DFT results

MACE-MPA-0 (machine-learned potential) run on Ni2Fe3 [Immm] finished: isotropic shear modulus μ (Hill approximation) = 65.71 GPa, polycrystalline Young's modulus (Hill) = 172.9 GPa, ν (Hill average) = 0.316, longitudinal wave velocity of the polycrystalline aggregate = 5.454 km s⁻¹, polycrystalline shear wave velocity = 2.830 km s⁻¹, Debye characteristic temperature from elastic data = 417.4 K [experiment: Fe0.60Ni0.40 (alloy, Fm-3m): shear modulus 72 GPa (paramagnetic-state modulus)]